Computed values

r²SCAN on HSE06 geometries run on AlN (aluminum nitride), aluminum–nitrogen divacancy (V(Al)–V(N)), -1 charge state, S = 1/2, symmetry close to Cs finished: N↑ − N↓ summed over all Al atoms = 0.71 electrons, N↑ − N↓ summed over all N atoms = 0.29 electrons
r²SCAN on HSE06 geometries run on alpha-alumina, nitrogen-nitrogen pair (N(O)–N(O)), +2 charge state, S = 1, near-C1 symmetry finished: N↑ − N↓ summed over all Al atoms = 0.18 electrons, N↑ − N↓ summed over all N atoms = 1.57 electrons, N↑ − N↓ summed over all O atoms = 0.25 electrons
HSE06 hybrid DFT run on A-type lanthanum oxide, lanthanum-site aluminum (Al(La)), -1 charge state, S = 1/2, symmetry close to Cs (remark: the cell is far too small for this state) finished: N↑ − N↓ summed over all Al atoms = 0.00 electrons, N↑ − N↓ summed over all La atoms = 0.54 electrons, N↑ − N↓ summed over all O atoms = 0.46 electrons
PBEsol on HSE06 geometries run on InGaZnO4 (IGZO) in P2/m, monoclinic, aluminum-fluorine pair (Al(Ga)–F(i)), Ga/Zn row ordering, +2 charge state, spin-3/2, near-C1 symmetry finished: N↑ − N↓ summed over all Al atoms = -0.01 electrons, N↑ − N↓ summed over all F atoms = 0.03 electrons, N↑ − N↓ summed over all Ga atoms = -0.02 electrons, N↑ − N↓ summed over all In atoms = 0.00 electrons, N↑ − N↓ summed over all O atoms = 2.81 electrons, N↑ − N↓ summed over all Zn atoms = 0.19 electrons
HSE06 hybrid DFT run on alpha-quartz silica in P3221, trigonal, aluminum-fluorine pair (Al(Si)–F(i)), spin-1/2 center with charge -1 and roughly C1 symmetry finished: N↑ − N↓ summed over all Al atoms = 0.00 electrons, N↑ − N↓ summed over all F atoms = 0.24 electrons, N↑ − N↓ summed over all O atoms = 0.77 electrons, N↑ − N↓ summed over all Si atoms = -0.01 electrons